DFT results

According to r2SCAN meta-GGA, KLaPo2 (space group P63/mmc) has a ΔEf of -1.51 eV/atom. At the PET-OMat-S+D3(BJ) (machine-learned potential) level, ordered Cs0.25Rb0.75Br2 (space group Cm, No. 8) shows a ΔEf of -1.50 eV/atom. At the DFT (PBEsol) level, ordered In0.6Al0.4P0.6Sb0.4 (space group R3m, No. 160) shows a ΔEf of -0.16 eV/atom. At the vdW-DF3-opt2 level, Pb2Cl5F (space group I4mm) (remark: doubtful: it includes the strain energy of another functional's geometry) shows a ΔEf of -1.10 eV/atom. At the LAK level, NaTlBa2Br6 (space group R3, No. 146) (remark: doubtful: it includes the strain energy of another functional's geometry) shows a ΔEf of -2.18 eV/atom. According to PET-OMat-S (machine-learned potential), Sc3Pd2Cu (space group P4/mmm, No. 123) has a ΔEf of -0.69 eV/atom. At the HSE06 hybrid DFT level, FeGa2Te4 (space group P-42m, No. 111) (remark: not the ground state) shows a ΔEf of -0.43 eV/atom. At the HSE06 hybrid DFT level, Ba2Al3Ag (space group R-3m) (remark: doubtful: it includes the strain energy of another functional's geometry) shows a ΔEf of -0.21 eV/atom.